## barium scandium tin antimonide (Ba2Sc2SnSb) (P4/nmm)
r2SCAN+rVV10 results
density ρ: 5.05 g/cc
energy relative to competing phases: 71 meV/atom
cohesive energy: 4.04 eV atom⁻¹
electronic density of states at the Fermi level N(E_F): 0.60 per eV per atom

## silver scandium telluride (AgScTe2) (P3m1)
r2SCAN+rVV10 results
density ρ: 5.89 g/cc
energy relative to competing phases: 48 meV/atom
cohesive energy: 3.98 eV atom⁻¹

## ScMoO2 (C2/c)
r2SCAN+U results
density ρ: 5.14 g/cc
energy relative to competing phases: 277 meV/atom

## CF-type CaAl2O4
r²SCAN results
density ρ: 3.99 g/cc
energy relative to competing phases: 32 meV/atom
cohesive energy: 6.24 eV atom⁻¹
measured: CaAl2O4 (monoclinic, P21/c): density = 2.98 g/cm³ (298 K)

## molybdenum ruthenium platinum nitride (Mo6Ru3PtN2) (R32)
r²SCAN results
density ρ: 11.59 g/cc
energy relative to competing phases: 43 meV/atom
cohesive energy: 5.88 eV atom⁻¹
electronic density of states at the Fermi level N(E_F): 0.83 per eV per atom

## Cd2Ga6S11 (C2)
r²SCAN results
density ρ: 3.83 g/cc
energy relative to competing phases: 21 meV/atom
cohesive energy: 3.52 eV atom⁻¹

## lanthanum protactinium carbide (LaPa3C4) (P4/mmm)
r2SCAN+rVV10 results
density ρ: 10.67 g/cc
cohesive energy: 7.32 eV atom⁻¹
electronic density of states at the Fermi level N(E_F): 0.741 per eV per atom

## RaNiC2 (P4122)
r2SCAN+rVV10 results
density ρ: 5.68 g/cc
energy relative to competing phases: 75 meV/atom
cohesive energy: 5.49 eV atom⁻¹

## titanium selenide (TiSe3) (P21/m)
r²SCAN results
density ρ: 5.22 g/cc
energy relative to competing phases: 23 meV/atom
cohesive energy: 4.02 eV atom⁻¹

## copper cobalt oxide (Cu5Co6O12) (R3m)
r2SCAN+U+rVV10 results
density ρ: 6.41 g/cc
energy relative to competing phases: 77 meV/atom
electronic density of states at the Fermi level N(E_F): 0.04 per eV per atom

## lithium indium rhodium fluoride (Li3In3Rh4F24) (R-3)
GGA-PBEsol results
density ρ: 5.02 g/cc

## vanadium nickel phosphide (VNiP) (Pnma)
r²SCAN results
density ρ: 6.67 g/cc
energy relative to competing phases: -38 meV/atom
cohesive energy: 5.07 eV atom⁻¹
electronic density of states at the Fermi level N(E_F): 0.50 per eV per atom

## calcium bismuth vanadium oxide (Ca2BiVO6) (Cmc21)
r²SCAN results
density ρ: 4.93 g/cc
energy relative to competing phases: -41 meV/atom
cohesive energy: 5.50 eV atom⁻¹

## PbSn2Te4 (R3m)
r2SCAN+rVV10 results
density ρ: 6.93 g/cc
cohesive energy: 3.13 eV atom⁻¹
electronic density of states at the Fermi level N(E_F): 0.575 per eV per atom

## barium lanthanum tin selenide (BaLaSn2Se) (P4/nmm), spin-unpolarized
r2SCAN+rVV10 results
density ρ: 6.12 g/cc
cohesive energy: 4.47 eV atom⁻¹
electronic density of states at the Fermi level N(E_F): 0.635 per eV per atom

## intermetallic Nb3Au (P4/nmm)
GGA-PBEsol results
density ρ: 11.36 g/cc
energy relative to competing phases: 26 meV/atom
electronic density of states at the Fermi level N(E_F): 0.84 per eV per atom

## intermetallic TiCd3 (P-6m2)
r2SCAN+rVV10 results
density ρ: 8.07 g/cc
cohesive energy: 2.21 eV atom⁻¹
electronic density of states at the Fermi level N(E_F): 0.412 per eV per atom

## calcium silver niobium oxide (CaAg3Nb11O30) (R3)
r²SCAN results
density ρ: 5.56 g/cc
energy relative to competing phases: 25 meV/atom
cohesive energy: 6.35 eV atom⁻¹

## NaLiSi10O21 (P-1)
r2SCAN+rVV10 results
density ρ: 2.49 g/cc
energy relative to competing phases: 51 meV/atom
cohesive energy: 6.29 eV atom⁻¹

## silver gold scandium oxide (Ag2Au3Sc5O10) (Cmcm)
r²SCAN results
density ρ: 7.17 g/cc
energy relative to competing phases: 5 meV/atom
cohesive energy: 5.70 eV atom⁻¹

## KMgSnSbO6 (P-3)
r2SCAN+rVV10 results
density ρ: 4.99 g/cc
cohesive energy: 4.61 eV atom⁻¹

## cobalt manganese chromium sulfide (Co8Mn7CrS16) (P-4)
r²SCAN results
density ρ: 3.79 g/cc
energy relative to competing phases: 49 meV/atom
cohesive energy: 4.24 eV atom⁻¹

## Na2ThOs4Si2P2 (Immm)
r²SCAN results
density ρ: 10.72 g/cc
energy relative to competing phases: 417 meV/atom
cohesive energy: 5.36 eV atom⁻¹
electronic density of states at the Fermi level N(E_F): 0.50 per eV per atom

## intermetallic PdAu2 (P-3m1)
r²SCAN results
density ρ: 16.64 g/cc
energy relative to competing phases: 40 meV/atom
cohesive energy: 3.69 eV atom⁻¹
electronic density of states at the Fermi level N(E_F): 0.39 per eV per atom